We ran MS1 on Ba3As2O2Se6 (P-3m1) and found that its mean atomic volume is 30.2 Å^3/atom.

We ran r²SCAN on Fe2As2TeSe (P-1) and found that its mean atomic volume is 16.9 Å^3/atom.

When Ta3Nb3Pt2 (R32) is calculated with GGA-PBEsol, the mean atomic volume is 16.9 Å^3/atom.

We ran r²SCAN+rVV10 on Sn4Ge4SeS3Te4 (Cm) and found that its mean atomic volume is 26.8 Å^3/atom.

When Pt2Pd7 (P-31m) is calculated with r²SCAN+D3(BJ), the mean atomic volume is 14.7 Å^3/atom.

We ran GGA-PBEsol on Ir2BiSbSe2 (P21) and found that its mean atomic volume is 20.3 Å^3/atom.

When LaRhP (P6_3/mmc) is calculated with GGA-PBEsol, the mean atomic volume is 20.0 Å^3/atom.

We ran r²SCAN on InGa4AsSb4 (Imm2) and found that its mean atomic volume is 28.7 Å^3/atom.

When Hf2GaSi2 (C2/m) is calculated with r²SCAN, the mean atomic volume is 16.7 Å^3/atom.

We ran PET-MAD-S 1.6 (machine-learned potential) on Fr2NaLiTe2 (P-4m2) and found that its mean atomic volume is 39.1 Å^3/atom.

When Ti4Zr2CoRh5 (I4/mmm) is calculated with MACE-MPA-0 (machine-learned potential), the mean atomic volume is 15.7 Å^3/atom.

When ScPd2Cu (I4/mmm) is calculated with r²SCAN+SOC, the mean atomic volume is 15.2 Å^3/atom.

When copper zinc silicon selenide (Cu2ZnSiSe4) (Fmm2) is calculated with GGA-PBEsol, the mean atomic volume is 20.8 Å^3/atom.

When ZrTi2VN4 (R-3m) is calculated with MACE-MPA-0 (machine-learned potential), the mean atomic volume is 10.0 Å^3/atom.

When zirconium pentatelluride (ZrTe5) (Cmcm) is calculated with rev-vdW-DF2, the mean atomic volume is 33.5 Å^3/atom.

We ran r²SCAN on Al3Sb2As (Cmcm) and found that its mean atomic volume is 21.6 Å^3/atom.

We ran HSE on ZrNbMn4 (P-3m1) (remark: doubtful: the cells may be in different spin or electronic states, so their differences needn't come from the stated change) and found that its mean atomic volume is 17.2 Å^3/atom.

We ran MACE-MPA-0 (machine-learned potential) on HfTi7N4 (Imm2) and found that its mean atomic volume is 12.8 Å^3/atom.

We ran HSE12s on AgTaN2 (I-42d) and found that its mean atomic volume is 14.9 Å^3/atom.

We ran HSE on MgZn4Se4Te (C2) and found that its mean atomic volume is 24.9 Å^3/atom.

We ran SevenNet-l3i5 (machine-learned potential) on InAu2Bi (Cm) and found that its mean atomic volume is 25.1 Å^3/atom.

When Cd2Zn4STe4Se (Cm) is calculated with HSE, the mean atomic volume is 28.3 Å^3/atom.

When Al3InO4 (Amm2) is calculated with rSCAN, the mean atomic volume is 13.9 Å^3/atom.

We ran r²SCAN on Sn4Hg2SeS2Te3 (Pm) and found that its mean atomic volume is 30.4 Å^3/atom.

We ran PET-OMAD-S (machine-learned potential) on La3P2 (R-3m) and found that its mean atomic volume is 30.4 Å^3/atom.

When MnFe5 (P1) is calculated with MACE-MPA-0 (machine-learned potential), the mean atomic volume is 10.4 Å^3/atom.

When K3OBr (P4/mbm) is calculated with HSE, the mean atomic volume is 28.4 Å^3/atom.

We ran GGA-PBEsol on Ru3RhCo3 (R3m) and found that its mean atomic volume is 12.2 Å^3/atom.

When Cd8Mg2SeSTe8 (P1) is calculated with r²SCAN, the mean atomic volume is 33.1 Å^3/atom.

We ran r²SCAN on In3PAs2 (Imm2) and found that its mean atomic volume is 27.5 Å^3/atom.

When Ag2ZnSiS2Se2 (P1) is calculated with GGA-PBEsol, the mean atomic volume is 21.7 Å^3/atom.

When Rb3ClBr2 (P-3m1) is calculated with r²SCAN, the mean atomic volume is 39.7 Å^3/atom.